- α-cristobalite SiO₂(101) surface with 4.9 single silanol groups/nm², reaction Sn-O-H* + SiH(NMe2)3 → Sn-O-SiH(NMe2)2* + HNMe2 (next cycle's ligand exchange; following O-H* + SnCl4 → O-SnCl3* + HCl and then O-SnCl3* + H2O → O-SnCl2(OH)* + HCl and then O-SnCl2(OH)* + H2O → O-SnCl(OH)2* + HCl and then O-SnCl(OH)2* + H2O → O-Sn(OH)3* + HCl; the grafted Sn is bonded to one O and one OH of the surface), 1.63 nm² cell: r2SCAN+rVV10 (remark: the starting surface has a lower form) TS bond length of the new H-N bond 1.88 angstrom, TS bond length of the new Si-O bond 1.94 angstrom, TS bond length of the new H-O bond 2.45 angstrom, interatomic O-H distance at the TS for the shorter of two bonds that break 0.96 angstrom, transition-state O-H bond length, longer of the two bonds broken 0.99 angstrom, saddle-point distance R(Si···N) of the bond broken in the reaction 1.77 angstrom
- monoclinic HfO₂(1̄11), hydroxylated with 2.3 nm⁻² terminal OH, 2.3 nm⁻² bridging OH and 2.3 nm⁻² H₂O, reaction O-H* + SiH3(NiPr2) → O-SiH3* + HNiPr2 (first ligand exchange), 1.31 nm² cell: r2SCAN+rVV10 d(H–N) at the TS (bond formed) 1.35 angstrom, d(Si–O) at the TS (bond formed) 2.59 angstrom, R(O-H) in the transition-state geometry, bond broken 1.17 angstrom, R(Si-N) in the transition-state geometry, bond broken 1.86 angstrom, lower bound on ν_imag at the transition state 795 1/cm
- hydroxylated m-ZrO₂(1̄11) surface with 4.5 nm⁻² of bridging OH, reaction O-H* + Sn(NMe2)4 → O-Sn(NMe2)3* + HNMe2 (first ligand exchange), 1.33 nm² cell: r2SCAN+rVV10 TS bond length of the new H-N bond 1.32 angstrom, TS bond length of the new Sn-O bond 2.16 angstrom, saddle-point distance R(O···H) of the bond broken in the reaction 1.20 angstrom, saddle-point distance R(Sn···N) of the bond broken in the reaction 2.20 angstrom, lower bound on the magnitude of the TS imaginary frequency 685 1/cm